According to PBEsol+DMFT, MnFe₅CoNi [Immm, #71] (under biaxial strain of -3% in the (001) plane) has a largest screened d-shell local moment in the paramagnetic phase of 1.979 μB and a highest instantaneous on-site magnetic moment of the d electrons of 2.720 μB. At the EAM (force field) level, Fe₇Pt [I4/mmm, #139] shows a volume per atom of 11.6 Å^3/atom. At the WC level, Y₄LuP₅ [I4/m, #87] (under biaxial strain of +3% in the (001) plane) shows a density of states N(E) averaged over approximately E_F ± 0.2 eV of 0.105 states/eV per atom. At the HSE06 level, Au₈Li [I4/mmm, #139] shows a computed band-gap energy of 0.00 eV. At the HSE06 level, Ge₃PO₄F₃ [R3, #146] shows a computed lowest direct bandgap of 5.743 eV. According to PBEsol, Ti7W6 [R-3m] has a formation energy of 0.06 eV atom⁻¹. At the r2SCAN level, Mn₅B₂ [C2/c, #15] (remark: doubtful) shows a computed band-gap energy of 0.00 eV. At the r2SCAN level, Sr₃Al₂SnGe [Imm2, #44] shows a computed band-gap energy of 0.00 eV. According to PET-OMat-S (machine-learned potential), CoGaAl₂ [Cmcm, #63] has a formation energy of -0.30 eV atom⁻¹. According to r2SCAN, LaWO₄ [I4₁/a, #88] has a volume per atom of 14.3 Å^3/atom. At the MS0 level, BeSn₂ZnTe₄ [C2/m, #12] (under biaxial strain of -1% in the (001) plane) shows a density of states N(E) averaged over approximately E_F ± 0.2 eV of 0.285 states/eV per atom. According to r2SCAN, CoCu₃C₆N₆ [P-31m, #162] has a density of 2.651 g/cm³ and a mean nearest-neighbor separation of 1.327 Å. At the PET-MAD-S 1.6 (machine-learned potential) level, AuZn8 [I4/mmm] shows a formation energy of -0.06 eV atom⁻¹. According to r2SCAN-L, Fe₅Pt₄Pd [Pmmm, #47] (at 12 GPa) has a density of states N(E) averaged over approximately E_F ± 0.2 eV of 0.557 states/eV per atom, a spin polarization near E_F of -41.38 % and a maximum site-projected spin moment of 2.889 μB. According to PBEsol, CdHgS2 [Cm] has a relative energy vs. Pna21 ordering of -0.528 meV/atom. According to MACE-MPA-0 (machine-learned potential), Pt₇AuSn [Imm2, #44] has a Hill shear modulus of 37.98 GPa, an isotropic Young's modulus in the Voigt–Reuss–Hill (VRH) scheme of 107.3 GPa, a ν_H of 0.412, a longitudinal sound velocity v_l (polycrystalline) of 3.667 km s⁻¹, a v_t (polycrystal) of 1.415 km s⁻¹ and a Θ_D (elastic) of 188.2 K. At the PET-MAD-S 1.6+D3(BJ) (machine-learned potential) level, BaYSe2Cl [P4/mmm] shows a C44 of 14.02 GPa, a ν_H of 0.278, a longitudinal sound velocity v_l (polycrystalline) of 4.333 km s⁻¹, a v_t (polycrystal) of 2.402 km s⁻¹ and a Θ_D (elastic) of 253.3 K. At the PBEsol level, CsCdSbP₂ [C2/m, #12] shows a density of states N(E) averaged over approximately E_F ± 0.2 eV of 0.104 states/eV per atom. According to Hartree-Fock, Na3Ag3As2 [R-3m] has a median ħω of optical transitions of 8.295 eV. According to HSE06+D3, CO2 [P42/mnm] (at 1 GPa) has a computed lowest direct bandgap of 8.907 eV. According to optB88-vdW, MgO has a computed band-gap energy of 4.52 eV. In experiments on it, the band gap is 7.8 eV (direct). At the r2SCAN level, NbO2 [Pbca] (remark: doubtful: the cell is unstable against strain in DFT) shows a bulk modulus K of 249 GPa. In the lab, NbO2 (phase not stated) shows a bulk modulus of 236 GPa (298 K, adiabatic). According to v2-sregTM, NaCa₃Ta₄N₈ [R-3m, #166] has a density of states N(E) averaged over approximately E_F ± 0.4 eV of 0.298 states/eV per atom. At the HSE06 level, ScBN₂ [R3m, #160] shows an electron effective mass of 1.42 m₀.